Computed values

1. (001)-oriented tetragonal P4mm BaTiO₃ sandwiched between SrO-terminated SrRuO₃(001) (bottom) and Pt(001) (top), with the electrodes shorted, slab of 17 cation planes, TiO₂-terminated, cubic perovskite SrRuO₃ and fcc Pt strained to fit the film, sharp single-domain model, P directed toward the bottom interface, planes indexed from the top: r2SCAN+rVV10 (remark: not checked against measurements) out-of-plane polar cation–anion displacement δ_z in cation plane 7 0.13 angstrom, out-of-plane polar cation–anion displacement δ_z in cation plane 8 0.12 angstrom, out-of-plane polar cation–anion displacement δ_z in cation plane 9 0.13 angstrom, out-of-plane polar cation–anion displacement δ_z in cation plane 10 0.12 angstrom, out-of-plane polar cation–anion displacement δ_z in cation plane 11 0.13 angstrom, out-of-plane polar cation–anion displacement δ_z in cation plane 12 0.12 angstrom
2. tetragonal-phase (P4mm) PbZr₀.₅Ti₀.₅O₃(001) with SrO-terminated SrVO₃(001) top and bottom contacts shorted together, 17 cation planes thick, ending in (Zr,Ti)O2, ordered alloy, cubic perovskite SrVO3 strained to fit the film, abrupt single-domain model, planes counted from the interface that the polarization points away from: r2SCAN+rVV10 (remark: not checked against measurements) out-of-plane polar cation–anion displacement δ_z in cation plane 7 0.28 angstrom, out-of-plane polar cation–anion displacement δ_z in cation plane 8 0.37 angstrom, out-of-plane polar cation–anion displacement δ_z in cation plane 9 0.28 angstrom, out-of-plane polar cation–anion displacement δ_z in cation plane 10 0.37 angstrom, out-of-plane polar cation–anion displacement δ_z in cation plane 11 0.28 angstrom, out-of-plane polar cation–anion displacement δ_z in cation plane 12 0.37 angstrom
3. a shorted capacitor of wurtzite Al0.67Sc0.33N (0001) between Pt(111) electrodes, 8 cation planes thick, ordered alloy with zigzag chains of the rarer cation, fcc Pt strained to fit the film, abrupt single-domain model, polarized from bottom to top, with one added H atom in the layer of cation plane 6 from the bottom, one per 55 Å², neutral cell, planes counted from the interface that the polarization points away from: r2SCAN+rVV10 (remark: not checked against measurements) out-of-plane polar cation–anion displacement δ_z in cation plane 7 0.58 angstrom, out-of-plane polar cation–anion displacement δ_z in cation plane 8 0.63 angstrom
4. short-circuited metal-insulator-metal stack (metal: Ir(111), insulator: wurtzite Ga₀.₆₇Sc₀.₃₃N(0001)), thickness 8 cation layers, zigzag-chain ordering of the minority cation, fcc-Ir strained to the film's in-plane lattice, single domain, abrupt interfaces, P pointing from the first layer to the last: r2SCAN+rVV10 (remark: not checked against measurements) out-of-plane polar cation–anion displacement δ_z in cation plane 7 0.59 angstrom, out-of-plane polar cation–anion displacement δ_z in cation plane 8 0.65 angstrom
5. short-circuited metal-insulator-metal stack (metal: Al(111), insulator: wurtzite AlN(0001)), 8 cation planes thick, fcc Al strained to fit the film, abrupt single-domain model, polarized from bottom to top, with one N vacancy in the outermost layer at the top interface, one per 58 Å², neutral cell, planes counted from the interface that the polarization points away from: r2SCAN+rVV10 (remark: not checked against measurements; an electrode reconstructed) out-of-plane polar cation–anion displacement δ_z in cation plane 7 0.59 angstrom, out-of-plane polar cation–anion displacement δ_z in cation plane 8 0.66 angstrom
6. WSi₂(110)/w-AlN(0001)/WSi₂(110) heterostructure under short-circuit boundary conditions, 8 cation planes thick, tetragonal WSi2 strained to fit the film, abrupt single-domain model, polarized from bottom to top, with one N moved from the film's outermost layer into the electrode at the top interface, one per 75 Å², neutral cell, planes counted from the interface that the polarization points away from: r2SCAN+rVV10 (remark: not checked against measurements; an electrode reconstructed) out-of-plane polar cation–anion displacement δ_z in cation plane 7 0.59 angstrom, out-of-plane polar cation–anion displacement δ_z in cation plane 8 0.64 angstrom
7. short-circuited TiC(111)/wz-ZnO(0001)/TiC(111) heterostructure with each electrode terminated by its Ti plane, 8 cation planes thick, rock-salt TiC strained to fit the film, single domain, planes counted from the interface that the polarization points away from: r2SCAN+rVV10 (remark: not checked against measurements; the electrode is strained by up to 5.7%; an interface reacted) out-of-plane polar cation–anion displacement δ_z in cation plane 7 0.76 angstrom, out-of-plane polar cation–anion displacement δ_z in cation plane 8 -1.94 angstrom
8. short-circuited TiN(111)/wz-AlN(0001)/TiN(111) heterostructure with each electrode terminated by its Ti plane, 8 cation planes thick, rock-salt TiN strained to fit the film, abrupt single-domain model, with 1 N added for each outermost cation at its top interface, polarized toward the top interface, planes counted from the interface that the polarization points away from: r2SCAN+rVV10 (remark: not checked against measurements) out-of-plane polar cation–anion displacement δ_z in cation plane 7 0.60 angstrom, out-of-plane polar cation–anion displacement δ_z in cation plane 8 0.60 angstrom
9. ferroelectric Pca2_1 Hf₀.₅Zr₀.₅O₂(001) film sandwiched between W(110) electrodes under short-circuit conditions, 8 cation planes thick, ordered alloy, bcc W strained to fit the film, abrupt single-domain model, polarization counted from cubic fluorite, with V in place of all the outermost cations and 1/2 O added for each outermost cation at its top interface, polarized away from the top interface, planes counted from the interface that the polarization points away from: r2SCAN+rVV10 (remark: not checked against measurements) out-of-plane polar cation–anion displacement δ_z in cation plane 7 0.30 angstrom
10. short-circuited metal-insulator-metal stack (metal: V(110), insulator: wurtzite GaN(0001)), 8 cation planes thick, bcc V strained to fit the film, single domain, planes counted from the interface that the polarization points away from: r2SCAN+rVV10 (remark: not checked against measurements; an interface reacted) out-of-plane polar cation–anion displacement δ_z in cation plane 7 0.67 angstrom, out-of-plane polar cation–anion displacement δ_z in cation plane 8 -0.43 angstrom
11. a shorted capacitor of tetragonal (P4mm) KNbO3 (001) between V(001) electrodes, 17 cation planes thick, ending in KO, bcc V strained to fit the film, started as one domain, polarity named as it started, planes counted from the interface that the polarization points away from: r2SCAN+rVV10 (remark: not checked against measurements; the electrode is strained by up to 5.8%; the film split into two opposed domains, so its polarization and field are only means) out-of-plane polar cation–anion displacement δ_z in cation plane 7 0.07 angstrom, out-of-plane polar cation–anion displacement δ_z in cation plane 8 0.08 angstrom, out-of-plane polar cation–anion displacement δ_z in cation plane 9 0.04 angstrom, out-of-plane polar cation–anion displacement δ_z in cation plane 10 0.01 angstrom, out-of-plane polar cation–anion displacement δ_z in cation plane 11 -0.02 angstrom, out-of-plane polar cation–anion displacement δ_z in cation plane 12 -0.08 angstrom